[r2SCAN] the bcc Mo(110) / Al2Mo-terminated R-3c Al5Mo(0001) junction, listed from the bottom up, matched at 15:5 surface cells, strained by up to 2.7%, close-packed rows parallel (remark: an idealized interface): net Bader charge per area of the lower Mo = -3.3 e/nm², net Bader charge per area of the upper Al5Mo = 3.3 e/nm²
[r2SCAN] bcc Mo(110) / 6 atomic planes of Ta-terminated anti-CdI2-type Ta2N(0001) / bcc Mo(110) junction, from bottom to top, 9:8:9 cell coincidence, strain no more than 2.5%, close-packed rows aligned (remark: an idealized interface): net Bader charge per area of the lower Mo = -1.8 e/nm², net Bader charge per area of the Ta2N = 3.6 e/nm², net Bader charge per area of the upper Mo = -1.8 e/nm²
[r2SCAN] metal/barrier/metal stack of bcc Mo(110), 3 atomic planes of Ta-terminated NaCl-structure TaN(111), and bcc Mo(110), lowest layer named first, shared in-plane supercell holding 6:5:6 surface cells, peak strain 0.9%, angle between close-packed rows across the lower interface 19°, across the upper 19° (remark: an idealized interface): net Bader charge per area of the lower Mo = -1.9 e/nm², net Bader charge per area of the TaN = 3.7 e/nm², net Bader charge per area of the upper Mo = -1.9 e/nm²
[r2SCAN] bcc Mo(110) / 4 atomic planes of bcc Ta(110) / bcc W(110) junction, bottom → top, ε_max = 2.7%, close-packed rows ∥ (remark: an idealized interface): net Bader charge per area of the lower Mo = -2.3 e/nm², net Bader charge per area of the Ta = 5.4 e/nm², net Bader charge per area of the upper W = -3.1 e/nm²
[r2SCAN] Mo/Re/Mo structure with (110)-oriented bcc Mo on both sides of 4 monolayers of (0001)-oriented hcp Re, lowest layer named first, shared in-plane supercell holding 14:15:14 surface cells, peak strain 0.9%, angle between close-packed rows across the lower interface 11°, across the upper 11° (remark: an idealized interface): net Bader charge per area of the lower Mo = 2.3 e/nm², net Bader charge per area of the Re = -4.6 e/nm², net Bader charge per area of the upper Mo = 2.3 e/nm²